crystal & symmetry & method & result \\
\hline
Sr$_2$Rh$_4$SbAs$_3$ & No. 115 & r2SCAN & absolute value of the nuclear quadrupole coupling constant of antimony 287 MHz; highest pure quadrupole resonance frequency of antimony 86.0 MHz \\
K$_2$LiTiP$_2$ & No. 72 & r2SCAN & absolute value of the nuclear quadrupole coupling constant of lithium 0.120 MHz; highest pure quadrupole resonance frequency of lithium 0.068 MHz; V$_{zz}$(Ti) -4.41 ×10²¹ V/m²; electric field gradient asymmetry η at the titanium nucleus 0.73; absolute value of the nuclear quadrupole coupling constant of titanium 26.3 MHz; highest pure quadrupole resonance frequency of titanium 5.32 MHz \\